- MgTe3Zn2 (Cc): GLLB-SC calculated difference between the direct and fundamental band gaps (GLLB-SC) 0.00 eV